{"formula": "C10H8Cl2MnN2", "sg": "Pban", "xc": "r2SCAN+rVV10", "hole DOS effective mass [m₀]": 10, "effective density of states in the valence band at 300 K [cm⁻³]": 7.9e+20, "spacing between the uppermost valence band and the next one of like spin [eV]": 0.00}
{"formula": "C12H32Er2O22", "sg": "P-1", "xc": "r2SCAN+rVV10", "hole DOS effective mass [m₀]": 7.7, "effective density of states in the valence band at 300 K [cm⁻³]": 5.3e+20, "energy separation between the two highest valence bands [eV]": 0.01}
{"formula": "LiBeBr3", "sg": "P21/m", "xc": "r2SCAN+rVV10", "hole DOS effective mass [m₀]": 4.6, "effective density of states in the valence band at 300 K [cm⁻³]": 2.5e+20, "energy separation between the two highest valence bands [eV]": 0.03}
{"formula": "AgS3Br", "sg": "P-1", "xc": "r2SCAN+rVV10", "hole DOS effective mass [m₀]": 2.7, "effective density of states in the valence band at 300 K [cm⁻³]": 1.1e+20, "energy separation between the two highest valence bands [eV]": 0.07}